DFT results

crystal  symmetry  theory  remark  result  experimental value
cubic ScN(100)/orthorhombic Na2PtO2(001) heterostructure, coincidence cell 2  -  r2SCAN+rVV10 with HSE06 band edges  -  valence band offset ΔEv (positive if lower in the substrate) 0.721 eV; conduction band offset ΔEc (positive if lower in the substrate) -1.54 eV  -
1L-WS2 supported on Td-MoTe2  -  r2SCAN+rVV10 with HSE06 band edges  this method failed a lab check: a barrier's change between two contacts, against spectra  n-type Schottky barrier height 0.961 eV; p-type Schottky barrier height 1.11 eV  -
cubic Ca3BiN(110)/cubic SrF2(110) heterostructure, coincidence cell 2  -  r2SCAN+rVV10 with HSE06 band edges  -  valence band offset ΔEv (positive if lower in the substrate) 7.87 eV; conduction band offset ΔEc (positive if lower in the substrate) -0.496 eV  -
PtSeTe/HfSeS heterobilayer  -  HSE06 with r2SCAN's spin-orbit shift  unreliable, as it has next to no gap  computed energy gap of the bottom layer 1.41 eV; computed energy gap of the top layer 1.13 eV  -
rutile-type RuO2(110) on cubic MgAu(110)  -  r2SCAN+rVV10  -  work per unit area to separate the interface into two free surfaces 2.48 J m-2; closest atomic contact across the interface 2.00 Å; contact potential difference 1.31 eV  -
P63mc MgTe(11-20) on F-43m BN(110)  -  r2SCAN+rVV10 with HSE06 band edges  -  valence band offset ΔEv (positive if lower in the substrate) 2.04 eV; conduction band offset ΔEc (positive if lower in the substrate) -0.643 eV  -
copper(I) azide (CuN3)  I41/amd  r2SCAN+rVV10  -  crystallographic density Dx 3.85 g/cm^3; E_compound − E_competing phases 598 meV per atom; E_coh 4.07 eV per atom  CuN3 (tetragonal, I41/a): density = 3.26 g/cm³ (298 K)
tetragonal ZrS(001) contact on cubic InAs(110)  -  r2SCAN+rVV10 with HSE06 band edges  this method failed a lab check: a barrier's change between two metals on one substrate  n-type Schottky barrier height -0.344 eV; p-type Schottky barrier height 0.635 eV  -
SiGe(110) contacted by PtGe2  -  r2SCAN with HSE06 band edges  -  n-type Schottky barrier height 0.960 eV; p-type Schottky barrier height 0.0744 eV  -
cubic AcH2(111) contact on cubic GaAs(111)B, coincidence cell 2  -  r2SCAN+rVV10 with HSE06 band edges  this method failed a lab check: a barrier's change between two metals on one substrate  n-type Schottky barrier height 0.957 eV; p-type Schottky barrier height 0.349 eV  -
ZrNi2Si3 (zirconium nickel silicide)  I4/mmm  r²SCAN  -  V/N 13.9 Å3/atom  -
tetragonal Tb2O2Te(103)/cubic Si(110) heterostructure, coincidence cell 2  -  r2SCAN+rVV10 with HSE06 band edges  4f levels left out  valence band offset ΔEv (positive if lower in the substrate) -0.645 eV; conduction band offset ΔEc (positive if lower in the substrate) 0.00409 eV  -